Crystal, Space group, System, Method, Remark, Result
Mo, Im-3m, "free-standing 0.91 nm thick (111) film, 10 atomic layers, 300 K, current along [1-21]", RPBE on rescaled r2SCAN geometries, not checked against measurements, ballistic conductance per width G/W at -0.2 eV relative to the Fermi level 8.00 G₀/nm; ballistic conductance per width G/W at -0.1 eV relative to the Fermi level 7.49 G₀/nm; ballistic conductance per width G/W at +0.1 eV relative to the Fermi level 7.21 G₀/nm; ballistic conductance per width G/W at +0.2 eV relative to the Fermi level 6.60 G₀/nm
an isolated pair of neutral Al and Rb atoms, -, "lowest electronic state found, spin-unrestricted", scalar-relativistic r2SCAN, -, expectation value of S² at a separation of 1.8 Å 2.05; expectation value of S² at a separation of 2 Å 2.05; expectation value of S² at a separation of 2.2 Å 2.04; expectation value of S² at a separation of 2.4 Å 2.04; expectation value of S² at a separation of 2.6 Å 2.02; expectation value of S² at a separation of 2.8 Å 2.02